DFT results

crystal; case; theory; remark; result
amorphous In-Zn oxide (In:Zn = 5:1); "O atom (bonded to 3 In and 1 Zn; 3.58 Å from the defect) at interstitial H (charge -1; as a hydroxyl; nearest metals In at 2.4 Å, In at 2.7 Å, In at 2.7 Å, In at 2.7 Å and In at 2.8 Å)"; LAK on r²SCAN geometries; "such values missed their lab check; a learned potential made the glass; it may ionize in a larger cell; metals trap two of the electrons, and in HSE06 such forms are almost never as stable as charge +1"; quadrupole coupling C_Q of ¹⁷O -2.44 MHz
amorphous indium gallium oxide with an atomic In:Ga ratio of 3:1; "O atom (bonded to 3 In and 1 Ga; 3.43 Å from the defect) at interstitial H (charge -1; as H on metal; nearest metals Ga at 1.7 Å, In at 1.7 Å, Ga at 2.6 Å, In at 2.9 Å and In at 3.4 Å)"; LAK on r²SCAN geometries; "such values missed their lab check; a learned potential made the glass; usually not the lowest form at this charge; includes a lasting rearrangement of the glass"; quadrupole coupling C_Q of ¹⁷O 2.28 MHz
InGaZnO4 (amorphous); "O atom (neighbours In at 2.09 Å (which has 5 O), In at 2.10 Å (5 O), In at 2.14 Å (5 O); 2.63 Å from the defect) at an O vacancy (charge +2; the missing O was bonded to 2 In and 2 Zn; nearest metals Zn at 2.2 Å, In at 2.4 Å, In at 2.4 Å, Ga at 3.0 Å and Zn at 3.5 Å)"; HSE06 on r²SCAN geometries; "such values missed their lab check; a learned potential made the glass; includes a lasting rearrangement of the glass"; "quadrupole coupling C_Q of ¹⁷O 4.33 MHz; field-gradient asymmetry η 0.29"
amorphous indium gallium oxide with an atomic In:Ga ratio of 1:1; "O atom (bonded to 1 In and 2 Ga; 2.71 Å from the defect) at an O vacancy holding two H (charge 0; as two H on metals; the missing O was bonded to 1 In and 2 Ga; nearest metals Ga at 1.9 Å, Ga at 2.0 Å, In at 2.2 Å, In at 3.5 Å and Ga at 3.7 Å)"; LAK on r²SCAN geometries; "such values missed their lab check; a learned potential made the glass"; quadrupole coupling C_Q of ¹⁷O 4.47 MHz